HSE06+BSE predicts that rhombohedral lanthanum gallium oxide ([0001]–[1-100] shear strain: +1.8%) has an index of refraction n at a wavelength of 589 nm accounting for electron-hole attraction of 2.179.
HSE06+BSE gives Zn2Sb2O7 [C2/m] an index of refraction n at a wavelength of 589 nm accounting for electron-hole attraction of 1.984.